At the mBEEF level, the (001) surface of Ba5P4 in Cmce (4.2 Å film) shows a calculated band gap E$_{g}$ of 0.38 eV.
At the HSE12+SOC level, ordered W$_{0.5}$Mo$_{0.5}$S$_{0.5}$Se$_{1.5}$ in Pmc2$_{1}$, #26 shows a calculated band gap E$_{g}$ of 1.63 eV.
According to v2-sregTM, LaYAgAl in P4mm, #99 has a calculated band gap E$_{g}$ of 0.00 eV.
At the HSE06 level, a (100) thin film of CuGa$_{2}$AsTe$_{2}$ (about 10 Å thick (on the ordered crystal's own axes)) shows a calculated band gap E$_{g}$ of 0.41 eV.